{"formula": "bilayer of MoSSe (S-Mo-Se from the bottom) on MoSSe (Se-Mo-S from the bottom) in AbA AbA stacking", "case": "at -2% biaxial strain, sites lettered from the bottom, anions in capitals", "xc": "r2SCAN+rVV10", "remark": "not checked against measurements", "energy relative to AbA BcB stacking [meV per unit cell]": 69.74, "interlayer gap Δz between the interfacial atomic planes [angstrom]": 3.700}
{"formula": "a bilayer of H-WSTe (Te-W-S from the bottom) on H-WSTe (S-W-Te from the bottom) with its upper layer shifted 5/12 of the cell's long diagonal from AbA AbA stacking", "case": "sites lettered from the bottom, anions in capitals, AbA BcB is at 1/3", "xc": "r2SCAN+rVV10", "remark": "not checked against measurements", "energy relative to AbA BcB stacking [meV per unit cell]": 6.95, "interlayer gap Δz between the interfacial atomic planes [angstrom]": 3.788, "dipole potential step (upper vacuum relative to lower vacuum) [mV]": -10.6}